Simulation summary

Crystal & Symmetry & System & Theory & Remark & Result \\
\hline
4H-SiC & P63mc & Cu on Si's site, 4H polytype, hexagonal (h) Si site, neutral, 3 unpaired electrons, 1e20 defects/cm³, 300 K, relaxation-time approximation & r²SCAN + T-matrix and Boltzmann transport & this method missed its lab check; leaves out scattering by the defect's spin or reorientation & phonon frequency f_50 at 50% of the accumulated κph 2.6 THz; cutoff phonon mean free path for 50% accumulation of κ_lat 1700 nm \\
alpha-quartz SiO2 & P3221 & C on Si's site next to interstitial Cu, in its lowest form at each charge & hybrid DFT (HSE06) & not checked against measurements & trap level Et − Ev (+2/+1) 2.05 eV; pressure coefficient of the energy separation from the VBM up to the (+2/+1) level -96 meV/GPa; d(EC − ET)/dp, +2/+1 level 201 meV/GPa \\